Q: What does WC give for monoclinic Co4P4TeSe3 (Pc, #7) (remark: doubtful: it includes the strain energy of another functional's geometry)?
A: The ΔH_mix relative to CoPSe (Pbca) and CoPTe (Pbca) is 19.12 meV atom⁻¹.